Computed values

Crystal  System  Functional  Remark  Result
trivalent silicon defect bonded to three carbon atoms near the interface of SiO₂ on the polar faces of 4H-SiC  0.8 Å into the 4H-SiC from interface 1, the Si face, (0001), of 4H-SiC against SiO2, total charge 0, reaction: Si• + HCl → Si-Cl + H  HISS  one path at one site in one model; the released atom ends up bonded, not free; an end point may not be fully relaxed; not checked against measurements  transition-state energy relative to the isolated neutral dangling bond and gas-phase HCl 2.26 eV; energy of the final state with respect to the neutral dangling bond plus free HCl -0.49 eV; ΔE_rxn (separated reactants → separated products) 1.56 eV
a Ga dangling bond (backed by three N) near the interface of SiO2 on the polar faces of GaN  0.7 Å into the GaN from interface 1, the Ga face, (0001), of GaN against SiO2, total charge 0, reaction: among the atoms of Ga• + HCl, a step that breaks O-H and forms Ga-Cl  r2SCAN+rVV10  one path at one site in one model; a more direct path may be much lower; a doubtful saddle; no saddle lies above both ends; not checked against measurements  transition-state energy relative to the isolated neutral dangling bond and gas-phase HCl 0.20 eV